Compound; Functional; Remark; Activation energy (Ea) relative to the adsorbed reactant state [eV]
elementary step CH2NH2* + * → CH2* + NH2* on Cu(111); r2SCAN+rVV10//rev-vdW-DF2; the same calculation in rev-vdW-DF2 missed its lab check; 1.30